We ran PBEsol+DMFT on rhombohedral MnO₈Ti₃ in R-3m, No. 166 and found that its largest lasting moment of a d shell in the paramagnet is 2.984 μB and its largest instantaneous moment of a d shell is 3.188 μB.